At the rev-vdW-DF2 level, the reaction Ru(dmbd)(CO)3* → Ru(CH3C(CH)C(CH2)CH3)(CO)3* + H* on Ru(0001) precovered with 0.6 dmbd per nm² (1.59 nm² cell, dmbd: 2,3-dimethylbutadiene) (remark: DFT didn't follow the whole path) shows a transition-state C–H bond length for the bond being broken of 1.56 angstrom, a ν<sub>imag</sub> of the transition state (magnitude, slab frozen) of 839 1/cm and a net Bader charge of the adsorbate at the transition state of -1.44 e.